DFT results

| Compound | Symmetry | Theory | Result |
|---|---|---|---|
| monoclinic cadmium zinc fluoride (CdZnF5) | C2/c | r²SCAN | nearest neighbours (Zn–F) 1.88 Å; nearest neighbours (Cd–F) 2.12 Å |
| YNiSi2 | Cmcm | r²SCAN | nearest neighbours (Ni–Si) 2.25 Å; nearest neighbours (Y–Si) 3.01 Å |
| orthorhombic SrLa5Au6 intermetallic | Cmmm | r²SCAN | nearest neighbours (La–Au) 3.20 Å; nearest neighbours (Sr–Au) 3.33 Å |
| monoclinic thallium silver vanadium chloride (Tl2AgVCl6) | C2/m | r2SCAN+U+rVV10 | nearest neighbours (V–Cl) 2.39 Å; nearest neighbours (Ag–Cl) 2.67 Å; nearest neighbours (Tl–Cl) 3.22 Å |